inward diffusion of F at the Si-terminated (10-11) facet of the hexagonal phase of MoSi2, 1.4 F/nm², most stable site at depth ≤ 2.15 Å → most stable site at 2.15–4.3 Å depth
functional: BEEF-vdW on rescaled rev-vdW-DF2 geometries
remark: not checked against measurements; the saddle leads to a state with a displaced host atom; not the effective barrier, as the route passes a lower minimum that would trap the atom
transition-state energy relative to the initial state, excluding zero-point energy: 0.71 eV

O diffusion into the Si-terminated ZrSi2(021) surface, axes c < a < b, 1.6 O atoms/nm², from its most stable site up to 2.58 Å deep to that 2.58 to 5.16 Å deep
functional: BEEF-vdW on rescaled rev-vdW-DF2 geometries
remark: not checked against measurements; not the effective barrier, as the route passes a lower minimum that would trap the atom
transition-state energy relative to the initial state, excluding zero-point energy: 1.09 eV